adsorbed CF2C(O)CC(CF2)O on the Al/Cu-terminated (001) facet of the η2 phase of CuAl (lattice parameters a > c > b)
functional: rev-vdW-DF2
shortest O–Al bond length between adsorbate and surface: 1.78 Å
shortest C–Al bond length between adsorbate and surface: 2.01 Å
shortest C–Cu bond length between adsorbate and surface: 2.23 Å
largest O-C bond length inside the adsorbate: 1.35 Å
max. C-C bond length (adsorbate): 1.49 Å
largest C-F bond length inside the adsorbate: 1.38 Å

N2O adsorbed on bare Al(111), coverage 0.91 per nm², intact
functional: vdW-DF2
remark: the slab relaxes otherwise than in r2SCAN+rVV10; at best metastable, as a reacted form is lower in r2SCAN+rVV10
shortest bond from adsorbate O to surface Al: 1.87 Å